Simulation summary

3C-SiC [No. 216], Fe_C defect, charge +1, 1 unpaired electron, Fe relaxed off the site, like an interstitial beside a vacancy, no free-carrier scattering, 1e20 defects/cm³ by r2SCAN + T-matrix and Boltzmann transport (remark: this method missed its lab check on dopants that give free carriers; the defect's scattering is probably a little low; leaves out scattering by the defect's spin or reorientation) -> average defect scattering rate of 2 THz phonons from the force-constant difference alone 0.57 ns⁻¹, average defect scattering rate of 3 THz phonons from the force-constant difference alone 4.0 ns⁻¹, average defect scattering rate of 4 THz phonons from the force-constant difference alone 24 ns⁻¹, average defect scattering rate of 6 THz phonons from the force-constant difference alone 240 ns⁻¹, average defect scattering rate of 8 THz phonons from the force-constant difference alone 160 ns⁻¹, average defect scattering rate of 12 THz phonons from the force-constant difference alone 140 ns⁻¹